[PBEsol ΔSCF on HSE06 geometries] SiO2 on Si(001) under 1.5% biaxial tension, O atom (bonded to 2 Si at 1.61 to 1.68 Å with an angle of 131°; 3.1 Å from the defect's centre; 1.4 Å into the amorphous SiO2 from the interface) at a Si dangling bond (backed by three Si, a centre of the Pb family) (charge -1; 0.7 Å into the Si from the interface) in a stack (remark: atoms' shifts narrowly missed their lab check; one small model of the interface): O 1s binding energy shift relative to the average inside the defect-free amorphous SiO₂ = -1.50 eV, initial-state component of the O 1s binding-energy shift, referenced to the average peak position inside the pristine a-SiO₂ = -0.59 eV, total minus initial-state O 1s BE shift, both measured from the mean line inside the amorphous SiO₂ with the defect absent = -0.91 eV
[HSE06 ΔSCF] (0001) Al₀.₂₅Ga₀.₇₅N capped with Al₂O₃, O atom (bonded to 3 Al at 1.77 to 2.01 Å; 4.5 Å from the defect's centre; 5.1 Å into the amorphous Al2O3 from the interface at the N face (000-1) of Al0.25Ga0.75N) at an O vacancy (charge +2; 3.2 Å into the amorphous Al2O3 from the interface at the N face (000-1) of Al0.25Ga0.75N) in a stack (remark: atoms' shifts narrowly missed their lab check; one small model of the interface; the glass has partly ordered; includes a wider rearrangement of the stack; atoms move off their sites): O 1s CLS vs. the same atom with the defect absent = 0.01 eV
[PBEsol ΔSCF on r²SCAN geometries] amorphous HfO2 between TiN(001) electrodes with 5.2 more O per nm², O atom (bonded to 1 Al at 1.77 Å and 2 Hf at 2.12 to 2.16 Å; bonded to the added Al; 2.1 Å into the amorphous HfO2 from the electrode's outer plane) at Al on Ti's site (0.9 Å outside the electrode's outer plane) in a stack (remark: atoms' shifts narrowly missed their lab check; one small model of the interface; the stack has a lower, rebuilt form; includes a wider rearrangement of the stack; atoms move off their sites): O 1s CLS vs. the same atom with the defect absent = 0.59 eV, ΔEB^initial(O 1s) vs. the same atom without the defect = -0.27 eV, core-hole screening contribution to the O 1s shift with respect to the same atom in the absence of the defect = 0.86 eV
[RPBE ΔSCF on r²SCAN+rVV10 geometries] Ru(0001) with one fcc-bound H atom per top-layer Ru atom, O atom (bonded to 2 O, and to Ru of the surface) of intact adsorbed O3, adsorption density 0.99 nm⁻² (remark: not checked against measurements; at best metastable, as a reacted form is lower; a bond of the surface opens): core-level O 1s binding-energy shift (relative to O bonded to 2 O in gaseous O3, after adding the adsorbate-free surface's work function) = -9.09 eV
[r²SCAN ΔSCF] a-InGaZnO₄ model prepared by cooling at 270 K/ps, O atom (neighbours Zn at 1.96 Å (which has 4 O), Zn at 2.02 Å (4 O), Zn at 2.06 Å (4 O), In at 2.22 Å (5 O)), defect-free, melt-quenched sample 6 (remark: not checked against measurements; a learned potential made the glass): ΔBE(O 1s) relative to the O mean in the defect-free film = 0.13 eV
[HSE06 ΔSCF on r²SCAN geometries] Si, Al(Si)–Oᵢ, charge -1, atom: O with 1 Si at 1.59 Å and 1 Al at 1.69 Å, part of the defect (remark: such values missed their lab check; one k-point can split like atoms by about 0.3 eV): O 1s BE shift referenced to the O_i defect with charge 0 = -1.40 eV
[HSE06 ΔSCF on r²SCAN geometries] monoclinic HfO₂ (space group P2₁/c), Hᵢ, charge +1, atom: O with 1 H at 0.98 Å and 3 Hf at 2.18 to 2.28 Å, 1.0 Å from the defect (remark: such values missed their lab check; r2SCAN's shift here is over 25% off that measured for like bonds): ΔEB(O 1s) relative to the same site in the perfect lattice = 2.58 eV, ΔEB(O 1s) relative to the perfect-crystal O site average = 2.32 eV
[HSE06 ΔSCF on r²SCAN geometries] amorphous mixed oxide of indium, gallium and zinc in the atomic proportions 2:3:1, O atom (neighbours Ga at 1.93 Å (which has 4 O), In at 2.16 Å (6 O), In at 2.18 Å (5 O), In at 2.41 Å (6 O)), defect-free, melt-quenched sample 2 (remark: not checked against measurements; a learned potential made the glass): ΔBE(O 1s) relative to the O mean in the defect-free film = 0.11 eV
[PBEsol ΔSCF on r²SCAN geometries] ordered Hf₀.₅Zr₀.₅O₂ (space group Pc), V(O), polar orthorhombic phase, Hf and Zr in alternate (001) planes, charge +2, on the O site with 2 Hf at 2.04 to 2.14 Å and 1 Zr at 2.17 Å, atom: O with 2 Hf at 2.09 to 2.10 Å and 1 Zr at 2.25 Å, 2.4 Å from the defect (remark: such values missed their lab check): ΔEB(O 1s) relative to the same site in the perfect lattice = 0.53 eV, ΔEB(O 1s) relative to the perfect-crystal O site average = 0.30 eV
[PBEsol ΔSCF on HSE06 geometries] monoclinic HfO2(001) on amorphous SiO2, mean line of the regular O atoms inside the amorphous SiO2 in a stack (remark: one small model of the interface; includes this model's interface dipole): O 1s core-level shift relative to the mean binding energy inside the monoclinic HfO₂ = 1.80 eV
[LAK ΔSCF on r²SCAN geometries] amorphous mixed oxide of indium, gallium and zinc in the atomic proportions 1:2:1, O atom (neighbours Ga at 1.89 Å (which has 4 O), In at 2.14 Å (6 O), In at 2.18 Å (5 O), In at 2.47 Å (6 O)), defect-free, melt-quenched sample 4 (remark: not checked against measurements; a learned potential made the glass): ΔBE(O 1s) relative to the O mean in the defect-free film = 0.25 eV
[r²SCAN ΔSCF] glassy Ga₂O₃, O atom (neighbours Ga at 1.84 Å (which has 4 O), Ga at 1.90 Å (5 O), Ga at 1.91 Å (3 O); 3.06 Å from the defect) at an O vacancy (charge 0; the missing O was bonded to 3 Ga; nearest metals Ga at 1.5 Å, Ga at 1.7 Å, Ga at 2.2 Å, Ga at 3.3 Å and Ga at 3.5 Å) (remark: not checked against measurements; a learned potential made the glass): ΔBE(O 1s) relative to the O mean in the defect-free film = 0.01 eV
[HSE06 ΔSCF on r²SCAN geometries] non-crystalline Ga-Zn oxide of metal composition Ga:Zn = 1:1, O atom (of a hydroxyl; neighbours Ga at 1.90 Å (which has 3 O), Ga at 2.02 Å (5 O); H at 0.976 Å; 0.98 Å from the defect) at an O vacancy holding two H (charge +2; as one H on metal and a hydroxyl; the missing O was bonded to 2 Ga and 2 Zn; nearest metals Ga at 1.8 Å, Zn at 2.6 Å, Zn at 2.9 Å, Ga at 3.0 Å and Zn at 3.1 Å) (remark: a learned potential made the glass; without the cell's charged background, about 0.2 eV higher per unit of positive charge): ΔBE(O 1s) relative to the O mean in the defect-free film = 1.50 eV
[LAK ΔSCF on r²SCAN geometries] non-crystalline In-Ga oxide of metal composition In:Ga = 2:1, O atom (neighbours In at 2.08 Å (which has 5 O), In at 2.10 Å (6 O), In at 2.24 Å (6 O); 2.49 Å from the defect) at an O vacancy (charge 0; the missing O was bonded to 4 In; nearest metals In at 1.9 Å, In at 2.1 Å, In at 2.2 Å, In at 2.6 Å and In at 3.6 Å) (remark: not checked against measurements; a learned potential made the glass; it may ionize in a larger cell): ΔBE(O 1s) relative to the O mean in the defect-free film = -0.26 eV
[r²SCAN ΔSCF] amorphous In-Ga-Zn oxide (In:Ga:Zn = 5:1:3), O atom (of a hydroxyl; neighbours Zn at 2.03 Å (which has 4 O), Zn at 2.08 Å (4 O), In at 2.28 Å (6 O); H at 0.996 Å; 1.0 Å from the defect) at interstitial H (charge +1; as a hydroxyl; nearest metals Zn at 2.3 Å, Zn at 2.6 Å, In at 2.6 Å, In at 2.6 Å and Ga at 2.8 Å) (remark: a learned potential made the glass; without the cell's charged background, about 0.2 eV higher per unit of positive charge): ΔBE(O 1s) relative to the O mean in the defect-free film = 1.39 eV
[LAK ΔSCF on r²SCAN geometries] amorphous In-Ga-Zn oxide (In:Ga:Zn = 2:1:2), O atom (neighbours Zn at 1.98 Å (which has 4 O), Zn at 2.00 Å (4 O), In at 2.09 Å (5 O), Zn at 2.16 Å (5 O); 2.48 Å from the defect) at interstitial H (charge -1; as H on metal; nearest metals Zn at 1.5 Å, Zn at 1.9 Å, Zn at 2.3 Å, In at 2.7 Å and Zn at 3.3 Å) (remark: not checked against measurements; a learned potential made the glass; usually not the lowest form at this charge; includes a lasting rearrangement of the glass; without the cell's charged background, about 0.2 eV higher per unit of positive charge): ΔBE(O 1s) relative to the O mean in the defect-free film = -0.71 eV
[HSE06 ΔSCF on r²SCAN geometries] non-crystalline Ga-Zn oxide of metal composition Ga:Zn = 1:5, O atom (neighbours Ga at 1.91 Å (which has 4 O), Zn at 1.97 Å (4 O), Zn at 2.03 Å (4 O), Zn at 2.03 Å (4 O)), defect-free, melt-quenched sample 1 (remark: not checked against measurements; a learned potential made the glass): ΔBE(O 1s) relative to the O mean in the defect-free film = 0.30 eV
[r²SCAN ΔSCF] amorphous In2O3, O atom (neighbours In at 2.01 Å (which has 5 O), In at 2.06 Å (5 O), In at 2.12 Å (6 O); 2.94 Å from the defect) at an O vacancy (charge +2; the missing O was bonded to 4 In; nearest metals In at 2.5 Å, In at 2.6 Å, In at 2.6 Å, In at 2.8 Å and In at 3.3 Å) (remark: not checked against measurements; a learned potential made the glass; without the cell's charged background, about 0.2 eV higher per unit of positive charge): ΔBE(O 1s) relative to the O mean in the defect-free film = 0.12 eV
[LAK ΔSCF on r²SCAN geometries] amorphous Al₂O₃ layer contacted on both sides by Ru(0001), O atom (bonded to 2 Al at 1.76 to 1.79 Å and 1 Ru at 2.12 Å; 2.2 Å into the amorphous Al2O3 from the electrode's outer plane) in a stack (remark: atoms' shifts narrowly missed their lab check; one small model of the interface; the stack has a lower, rebuilt form; the shift's zero is unsure by a few tenths of an eV): ΔEB(O 1s) relative to the a-Al₂O₃ average taken 3–5.5 Å from the metal electrode = -1.34 eV
[HSE06 ΔSCF on r²SCAN geometries] non-crystalline Ga-Zn oxide of metal composition Ga:Zn = 1:2, O atom (of a hydroxyl; neighbours Zn at 1.93 Å (which has 4 O), Zn at 2.01 Å (4 O); H at 0.970 Å; 0.97 Å from the defect) at interstitial H (charge +1; as a hydroxyl; nearest metals Zn at 2.5 Å, Zn at 2.7 Å, Zn at 2.8 Å, Ga at 2.8 Å and Ga at 3.1 Å) (remark: a learned potential made the glass; includes a lasting rearrangement of the glass; without the cell's charged background, about 0.2 eV higher per unit of positive charge): ΔBE(O 1s) relative to the O mean in the defect-free film = 0.56 eV
[LAK ΔSCF on r²SCAN geometries] non-crystalline In-Zn oxide of metal composition In:Zn = 1:2, O atom (neighbours Zn at 2.01 Å (which has 4 O), Zn at 2.03 Å (5 O), In at 2.05 Å (4 O), In at 2.25 Å (4 O); 2.44 Å from the defect) at an O vacancy (charge 0; the missing O was bonded to 4 In; nearest metals In at 1.7 Å, In at 1.8 Å, In at 2.5 Å, Zn at 2.9 Å and In at 2.9 Å) (remark: not checked against measurements; a learned potential made the glass; includes a lasting rearrangement of the glass): ΔBE(O 1s) relative to the O mean in the defect-free film = 0.09 eV
[LAK ΔSCF on r²SCAN geometries] non-crystalline In-Zn oxide of metal composition In:Zn = 1:3, O atom (neighbours Zn at 1.91 Å (which has 4 O), Zn at 1.93 Å (4 O), Zn at 2.00 Å (4 O), In at 2.11 Å (6 O)), defect-free, melt-quenched sample 3 (remark: not checked against measurements; a learned potential made the glass): ΔBE(O 1s) relative to the O mean in the defect-free film = 0.06 eV
[PBEsol ΔSCF on r²SCAN geometries] amorphous layers of HfO₂ and SiO₂ between TiN(001) contacts with 1.7 × 10¹⁴ cm⁻² of additional oxygen, O atom (bonded to 2 Hf at 1.97 Å with an angle of 157°; 3.2 Å from the defect's centre; 4.5 Å into the amorphous HfO2 from the electrode's outer plane) at Al on Hf's site (2.4 Å into the amorphous HfO2 from the electrode's outer plane) in a stack (remark: atoms' shifts narrowly missed their lab check; one small model of the interface; includes a wider rearrangement of the stack): O 1s CLS vs. the same atom with the defect absent = -0.54 eV, ΔEB^initial(O 1s) vs. the same atom without the defect = -0.54 eV, core-hole screening contribution to the O 1s shift with respect to the same atom in the absence of the defect = 0.00 eV
[r²SCAN ΔSCF on r²SCAN+rVV10 geometries] CH₃-functionalized a-SiO₂ with 4.1 Si-CH₃ sites per nm², O atom (bonded to C and Hf, and to Si of the surface) of intact adsorbed Hf(OMe)4, adsorption density 0.69 nm⁻² (remark: not checked against measurements; one small patch, and a learned potential made the glass): O 1s CLS vs. the central O of C–O–Hf in gaseous Hf(OMe)4 = 0.91 eV, initial-state part of the O 1s shift (relative to O bonded to C and Hf in gaseous Hf(OMe)4) = 1.67 eV, final-state (screening) part of the O 1s shift (relative to O bonded to C and Hf in gaseous Hf(OMe)4) = -0.76 eV
[LAK ΔSCF on r²SCAN geometries] amorphous In-Ga-Zn oxide (In:Ga:Zn = 1:1:4), O atom (neighbours Ga at 1.92 Å (which has 4 O), Zn at 1.94 Å (4 O), Zn at 1.99 Å (4 O), Zn at 2.06 Å (4 O); 2.96 Å from the defect) at interstitial H (charge -1; as H on metal; nearest metals Zn at 1.7 Å, In at 2.0 Å, Zn at 2.4 Å, Zn at 3.1 Å and Ga at 3.3 Å) (remark: not checked against measurements; a learned potential made the glass; usually not the lowest form at this charge; without the cell's charged background, about 0.2 eV higher per unit of positive charge): ΔBE(O 1s) relative to the O mean in the defect-free film = 0.33 eV
[PBEsol ΔSCF on r²SCAN+rVV10 geometries] (-111)-oriented monoclinic ZrO₂ after surface hydroxylation (4.5 × 10¹⁴ OH/cm² in bridging sites), O atom (bonded to Mo, and to Zr of the surface) of intact adsorbed MoO2Cl2, adsorption density 0.75 nm⁻² (remark: not checked against measurements; a bond of the surface opens): O 1s XPS chemical shift referenced to the O atom bonded to Mo in the free MoO₂Cl₂ molecule = -2.79 eV
[HSE06 ΔSCF on r²SCAN geometries] amorphous In-Ga-Zn oxide (In:Ga:Zn = 2:1:1), O atom (of a hydroxyl; neighbours In at 2.27 Å (which has 6 O), In at 2.27 Å (5 O), In at 2.40 Å (5 O); H at 0.987 Å; 0.99 Å from the defect) at an O vacancy holding two H (charge +2; as one H on metal and a hydroxyl; the missing O was bonded to 3 In; nearest metals In at 1.9 Å, In at 2.1 Å, In at 2.3 Å, In at 3.1 Å and Ga at 3.3 Å) (remark: a learned potential made the glass; without the cell's charged background, about 0.2 eV higher per unit of positive charge): ΔBE(O 1s) relative to the O mean in the defect-free film = 1.53 eV
[HSE06 ΔSCF on r²SCAN+rVV10 geometries] α-Al₂O₃ (0001) (hydroxylated, bridging OH: 15.3 nm⁻²), O atom (bonded to C and Sn; accepting an H bond from O; one of 4 alike) of intact adsorbed Sn(OMe)4, adsorption density 0.73 nm⁻² (remark: not checked against measurements): core-level O 1s binding-energy shift (relative to O bonded to C and Sn in gaseous Sn(OMe)4) = -1.73 eV
[HSE06 ΔSCF on r²SCAN geometries] amorphous In-Ga-Zn oxide (In:Ga:Zn = 4:2:3), O atom (of a hydroxyl; neighbours Zn at 2.02 Å (which has 4 O), Zn at 2.05 Å (4 O), In at 2.30 Å (6 O); H at 0.993 Å; 0.99 Å from the defect) at interstitial H (charge +1; as a hydroxyl; nearest metals Zn at 2.3 Å, Zn at 2.4 Å, In at 2.7 Å, In at 2.8 Å and Ga at 2.9 Å) (remark: a learned potential made the glass; the structure isn't a minimum in HSE06; includes a lasting rearrangement of the glass; without the cell's charged background, about 0.2 eV higher per unit of positive charge): ΔBE(O 1s) relative to the O mean in the defect-free film = 1.50 eV
[r²SCAN ΔSCF on r²SCAN+rVV10 geometries] bare Mo(110), O atom (in C8H10O2Ru; bonded to C, and to 2 Mo of the surface) of reacted tricarbonyl(2,3-dimethylbutadiene)ruthenium (split into C8H10O2Ru (on Mo) and CO (on Mo)), coverage 0.89 per nm² (remark: not checked against measurements; other products may be lower): O 1s core-level shift relative to O bonded to C in gas-phase Ru(dmbd)(CO)₃, with the work function of the adsorbate-free surface added = -3.32 eV, initial-state part of the O 1s shift (relative to O bonded to C in gaseous Ru(dmbd)(CO)3, after adding the adsorbate-free surface's work function) = -0.18 eV, final-state (screening) part of the O 1s shift (relative to O bonded to C in gaseous Ru(dmbd)(CO)3, after adding the adsorbate-free surface's work function) = -3.14 eV
[r²SCAN ΔSCF on r²SCAN+rVV10 geometries] clean CoSi₂(111) with the surface stacking sequence Si/Co/Si, O atom (bonded to H and C) of intact adsorbed acetic acid, adsorption density 0.91 nm⁻² (remark: not checked against measurements; at best metastable, as a reacted form is lower): XPS chemical shift of O 1s vs. O bonded to H and C in the free AcOH molecule, corrected by adding the adsorbate-free surface's work function = -1.42 eV, initial-state part of the O 1s shift (relative to O bonded to H and C in gaseous AcOH, after adding the adsorbate-free surface's work function) = 2.06 eV, final-state (screening) part of the O 1s shift (relative to O bonded to H and C in gaseous AcOH, after adding the adsorbate-free surface's work function) = -3.48 eV
[PBEsol ΔSCF on r²SCAN+rVV10 geometries] bare (010) surface of NiSi (space group Pnma, b < a and b < c), O atom (in O3Ru; bonded to Ru, and to Si and Ni of the surface) of reacted RuO4 (split into O3Ru (on Ni and Si) and O (on Si)), adsorption density 0.89 nm⁻² (remark: not checked against measurements; the thin slab distorts; the surface is metastable, as it has a lower form; other products may be lower): O 1s XPS chemical shift referenced to O bonded to Ru in the free RuO₄ molecule after addition of the adsorbate-free surface's work function = -4.14 eV